formula; space group; case; theory; work function [eV]
tetragonal ZrV₂B₂(100); I4/mmm, #139; film thickness 8.5 Å; PBEsol; 4.21
rhombohedral Hf₆InN(112̄0); R3̄, #148; film thickness 12.6 Å; HSE06; 3.64